Simulation summary

- clean InP(110) slab, Si atom (in Cl5Si2; bonded to 3 Cl and Si) of reacted Si2Cl6 (split into Cl5Si2 (on P) and Cl (on In)), coverage 0.68 per nm²: HSE06 ΔSCF on r2SCAN+rVV10 geometries (remark: its lab check passed, but had no case like this; other products may be lower) Si 2p3/2 binding energy (referenced to the vacuum level of the adsorbate-free surface, calibrated to one measured line) 108.01 eV
- *Ru(CO)5 → *Ru(CO)4 + *CO on Ru(0001) (CO precoverage 3.8 nm⁻²), 1.59 nm² cell: RPBE//rev-vdW-DF2 (remark: the saddle is mainly another motion than the bond's breaking; the top lies below the separated reactants or products) transition-state energy relative to the gas-phase reactant -1.59 eV, ETS(covered) − ETS(clean), both relative to the gas phase 0.65 eV
- single Fe adatom at an A step (with a square microfacet) of Ag(111): r2SCAN+rVV10 (remark: this method missed its lab check on barriers) upper-terrace diffusion barrier (hopping) 0.088 eV, diffusion barrier for hopping along the lower step edge 0.351 eV, activation energy for hopping down over the step edge, starting at the upper edge 0.561 eV, Ehrlich-Schwoebel (ES) barrier, hopping mechanism, as descent saddle minus terrace saddle 0.497 eV, step-descent barrier by exchange, from the upper step edge 0.236 eV, ΔEES for the exchange mechanism, ETS(descent) − ETS(terrace) 0.172 eV
- polar orthorhombic (Pca21) ZrO2 with Zn on 3.12% of the cation sites and compensating vacancies on 1.56% of the O sites, (001) film at 0% biaxial strain, one quasi-random Zr31ZnO63 cell, lowest unconstrained path found for polarization reversal in 32 formula units: r2SCAN+rVV10 (remark: not checked against measurements) polarization switching barrier 26.8 meV per formula unit